- P2_1/c Ba2Bi2O5(100) covered by Pmc2_1 ScAlN2(100) [wurtzite (11-20)]: r²SCAN+rVV10 with HSE06 band edges barrier height for holes going from ScAlN2 to Ba2Bi2O5 -0.555 eV, barrier height for electrons going from Ba2Bi2O5 to ScAlN2 0.926 eV
- Fm-3m NaI(100) covered by P6_3/mmc MoS2(0001): r²SCAN+rVV10 with HSE06 band edges barrier height for holes going from MoS2 to NaI 0.518 eV, barrier height for electrons going from NaI to MoS2 -2.50 eV
- Ama2 Sr2SnS4(100) covered by R3m InSe(0001), fit 2: r²SCAN+rVV10 with HSE06 band edges barrier height for holes going from InSe to Sr2SnS4 0.169 eV, barrier height for electrons going from Sr2SnS4 to InSe -2.29 eV
- P6_3/mmc MoSe2(0001) covered by P4/nmm BaHBr(101): r²SCAN+rVV10 with HSE06 band edges barrier height for holes going from BaHBr to MoSe2 -0.861 eV, barrier height for electrons going from MoSe2 to BaHBr 1.82 eV